DFT results

Formula & Space group & System & Method & Remark & Result & lab value \\
\hline
W-Ru-Ni compound WRuNi$_{2}$ & P4/mmm & neutral interstitial hydrogen atom, 32 atoms per supercell & HISS & - & DOS within ~0.4 eV of E$_{F}$ 0.497 states/eV per atom & - \\
indium aluminum antimonide In$_{4}$AlSb$_{5}$ & I$\bar{4}$ & titanium-on-aluminum substitution, site fraction 1/4 & vdW-DF2 & doubtful: the moment doesn't fit the electron count, so bands are partly filled on this k-mesh & net spin magnetic moment per cell 0.750 μ_B; highest spin moment of any atom 0.793 μ_B & - \\
tungsten molybdenum aluminum nitride W$_{2}$Mo$_{3}$AlN$_{6}$ & P3m1 & - & PBEsol & - & DOS within ~0.4 eV of E$_{F}$ 0.573 states/eV per atom & - \\
Mg-La-Y compound Mg$_{5}$La$_{4}$Y & P4/mmm & (110) facet, film thickness 11.0 Å & r2SCAN & doubtful & DOS within ~0.2 eV of E$_{F}$ 1.132 states/eV per atom & - \\
Pt-Au compound Pt$_{2}$Au & - & (0001)-oriented film, slab thickness ca. 14 Å, Miller indices {111} in the underlying cubic lattice, Pd substitution at the outermost Pt positions & HLE17 & - & DOS within ~0.2 eV of E$_{F}$ 0.932 states/eV per atom & - \\
magnesium vanadium oxide Mg$_{3}$V$_{2}$O$_{8}$ & Cmce & platinum-on-vanadium substitution, site fraction 1/4 & MN15-L & - & net spin magnetic moment per cell 1 μ_B; highest spin moment of any atom 0.439 μ_B & - \\
Ga$_{4}$InPSb$_{4}$ & R3m & (11$\bar{2}$0) facet, film thickness 4.3 Å & r2SCAN & - & average nearest-neighbor distance 2.538 Å; film thickness (nucleus to nucleus) 3.226 Å; shortest interatomic distance 2.291 Å & - \\
La2Mn2CGe2 & C2/m & neutral Mn-on-Ge antisite, 28-atom cell, from the pure elements & PBEsol & doubtful: the cells may be in different spin or electronic states, so their differences needn't come from the stated change & E$_{form}$ 2.2 eV & - \\
Pd4GeSe8 & R-3m & - & mTASK & - & DOS within ~0.4 eV of E$_{F}$ 0.448 states/eV per atom & - \\
cadmium mercury zinc telluride CdHg$_{3}$ZnTe$_{5}$ & Imm2 & (100) facet, film thickness 6.8 Å & HLE16 & - & IP 6.4 eV & - \\
MoWS$_{3}$Se & Pmc2$_{1}$ & chlorine-on-sulfur substitution (site 3 of 3), site fraction 1/12 & r2SCAN & doubtful: it includes the strain energy of another functional's geometry & substitution energy 1.2 eV & - \\
BiSbTe$_{3}$ & Pmn2$_{1}$ & - & rVV10 & - & hole effective mass m$_{h}$* harmonically averaged over directions 0.788 m₀ & BiSbTe3 (R-3m): hole mass 0.14 m_e (single crystal, cyclotron mass, p-type metallic sample, Shubnikov-de Haas oscillations) \\
Sc3TiN4 & Cmmm & neutral Sc vacancy (site 1 of 2), 32-atom cell, from the pure elements & HSE06 & doubtful: it includes the strain energy of another functional's geometry & E$_{form}$ 4.5 eV & - \\
tantalum nickel silicide TaNiSi & P$\bar{6}$2m & - & SevenNet-l3i5 (machine-learned potential) & - & volume 14 Å³ per atom & - \\
lithium beryllium tin germanide Li$_{4}$Be$_{2}$SnGe & P$\bar{4}$m2 & - & HSEsol & doubtful: it includes the strain energy of another functional's geometry & energy relative to the composition-weighted average of Li$_{2}$BeSn and Li$_{2}$BeGe in their F$\bar{4}$3m forms 13.07 meV atom⁻¹ & - \\
iron ruthenium phosphide FeRuP$_{2}$ & C2 & - & PBEsol & - & compression modulus 220 GPa & - \\
AlIn$_{2}$PSb$_{2}$ & P3m1 & neutral vacancy on the indium sublattice (site 2 of 4), 48-atom simulation cell, with respect to the elemental phases & r2SCAN & - & E$_{form}$ 2.8 eV & - \\
Cs$_{4}$TeHI & I4mm & (100) facet, film thickness 5.6 Å & PET-OMat-S (machine-learned potential) & - & surface energy per unit area 0.1 J m-2 & - \\
lanthanum gold oxide LaAuO$_{3}$ & P2$_{1}$/m & zinc-on-gold substitution, site fraction 1/6 & CAM-B3LYP & doubtful & computed width of the largest electronic gap close to E$_{F}$ 3.884 eV & - \\
ZnCd$_{4}$SeTe$_{4}$ & Cm & (010) facet, film thickness 8.9 Å & HSE06 & - & surface energy per unit area 0.2 J m-2 & - \\
alpha-SrCN$_{2}$ & - & barium-on-strontium substitution, site fraction 1/8 & r2SCAN-L & doubtful: it includes the strain energy of another functional's geometry & substitution energy 0.2 eV & - \\
silver indium hafnium sulfide AgInHfS$_{4}$ & Imma & neutral vacancy on the hafnium sublattice, 56 atoms per supercell & r2SCAN & - & mean radial shift ⟨Δr⟩ of the defect's first neighbours (negative if inward) 0.093 Å; largest displacement of a host atom 0.198 Å & - \\
GdFeO3-type TiYO$_{3}$ & - & magnesium-on-yttrium substitution, site fraction 1/8 & r2SCAN & - & computed width of the largest electronic gap close to E$_{F}$ 3.147 eV; computed energy gap between occupied and unoccupied states 0.000 eV & undoped TiYO3 (Pnma): band gap 1.0 eV (Mott gap, approximate) \\
Ti7Nb3 & C2/m & (100) surface, 13.0 Å film & r2SCAN & - & work function Φ 3.8 eV & - \\
Mg-Sc-Au compound MgSc$_{2}$Au$_{2}$ & P4/mbm & (100) facet, film thickness 7.6 Å & r2SCAN+D3(BJ) & - & surface energy per unit area 1.8 J m-2 & - \\
Ca-Zn-Ga-Al compound CaZn$_{2}$GaAl & - & (100)-oriented film, ~10 Å slab cut parallel to {100} of the tetragonal parent structure, with Cd occupying the outermost Al sites & r2SCAN & - & work function Φ 4.0 eV & - \\
SrCa3Pt & Pm-3m & neutral Sr vacancy, 40-atom cell, from the pure elements & PBEsol & - & E$_{form}$ 0.9 eV & - \\
magnesium platinum oxide MgPtO$_{3}$ & R3c & copper-on-magnesium substitution, site fraction 1/8 & PBEsol & - & 589 nm reflectivity 40.60 %; index of refraction n for 589 nm light 4.071; index of refraction n for 193 nm light 1.252; extinction coefficient k at 193 nm 1.105 & - \\
Ag-Cu-Al compound AgCu$_{4}$Al$_{3}$ & Pmma & cadmium-on-silver substitution, site fraction 1/4 & r2SCAN & - & DOS within ~0.4 eV of E$_{F}$ 0.224 states/eV per atom & - \\
Pt-Ag compound Pt$_{4}$Ag & I4/m & - & LDA & doubtful: it includes the strain energy of another functional's geometry & ΔH$_{f}$ 0.0 eV per atom & - \\
FePtO3 & Cmmm & - & r2SCAN & doubtful & DOS within ~0.4 eV of E$_{F}$ 0.343 states/eV per atom; spin polarisation near the Fermi level -56.02 % & - \\
MgZrZn2 & - & (110) film, about 12 Å thick, with Li for the outermost Mg & HSE12s & - & DOS within ~0.2 eV of E$_{F}$ 0.510 states/eV per atom & - \\